r²SCAN on r²SCAN+rVV10 geometries predicts that a surface O atom (bonded to 2 Si; 1.9 Å below the surface's top heavy atom; one of 4 alike) of α-cristobalite SiO2(101) with 4.9 Cl per nm² has a net Bader charge of the oxygen atom in the ground state of -1.61 e and a QTAIM charge of O in the presence of the core hole, including the hole's charge of -0.89 e.
r²SCAN on r²SCAN+rVV10 geometries gives a surface O atom (bonded to 3 Al; accepting an H bond from O; 2.9 Å below the adsorbate-free surface's top heavy atom) beside intact adsorbed WOCl4 on amorphous Al2O3 with 7.2 OH per nm² (coverage 0.90 per nm²) (remark: one small patch, and a learned potential made the glass; the surface is metastable, as it has a lower form; a bond of the surface opens) a net Bader charge of the oxygen atom in the ground state of -1.64 e and a QTAIM charge of O in the presence of the core hole, including the hole's charge of -0.94 e.